Simulation summary

[r2SCAN] intermetallic Nb15V (Cmmm): D(E) averaged from about 0.4 eV below to about 0.4 eV above EF = 1.388 states/eV per atom
[PBEsol] Ba3SrIr2O9 (barium strontium iridium oxide) (P-3m1): D(E) averaged from about 0.4 eV below to about 0.4 eV above EF = 0.426 states/eV per atom, spin polarisation near the Fermi level = -12.00 %, largest local magnetic moment (spin contribution) = 0.784 Bohr magnetons